[DFT (PBE)] ordered Sn0.2Si0.8C (space group P3m1), +1.5% biaxial (11-20) strain at constant perpendicular cell length: theoretical minimum direct band gap = 2.179 eV
[HSE06@PBE] ordered Mg0.25Cd0.5Zn0.25O (space group Pm), [001] axis strained uniaxially by +1%: theoretical minimum direct band gap = 2.000 eV